DFT results

ωB97M-V//r²SCAN+rVV10 gives SiH2Cl2 adsorbed on bare wurtzite ZnO(10-10) (coverage 0.75 per nm², intact) (remark: not checked against measurements; partly dissociated, with a bond stretched by over 18%; a bond of the surface opens) an adsorption energy (negative if bound) of -2.82 eV.